* BaMnS3 in C2/c, #15: r²SCAN E_f -1.48 eV per atom
* La2PdCu5 in Cmcm, #63: r²SCAN palladium electric field gradient (Vzz) 10.7 ×10²¹ V/m², Pd-site field-gradient asymmetry parameter 0.34, Pd quadrupolar coupling constant CQ (absolute value) 170 MHz, highest ν_NQR(Pd) 49.9 MHz
* HfTi8 in I4/mmm, #139: r²SCAN E_f 0.10 eV per atom
* ScAlPo3 in Ama2, #40: r²SCAN+rVV10 distance to the convex hull 26 meV/atom, cohesive energy Ec 3.73 eV per atom, calculated density 6.51 g/cc, formation energy E_f calculated with spin–orbit coupling (SOC) -0.552 eV per atom
* ScRhAgAu in Pmmm, #47: r²SCAN plasma energy 3.23 eV, rms electron group velocity at EF 7.11 ×10⁵ m/s, ρ0 × λ 35.4 ×10⁻¹⁶ Ω m², lowest plasma frequency ωp 3.00 eV, maximum plasma energy ħω_p 3.40 eV, figure of merit ρλ along the optimal transport axis 32.8 ×10⁻¹⁶ Ω m²
* CsKCa2Bi2 in P4mm, #99: r²SCAN+rVV10 computed bandgap energy 1.42 eV
* CeOs2Si2 in I4/mmm, #139: r²SCAN spontaneous magnetization 0.13 T, P(EF) 41 %
* CaY3Ru in C2/m: r²SCAN net magnetization 0.16 μB/atom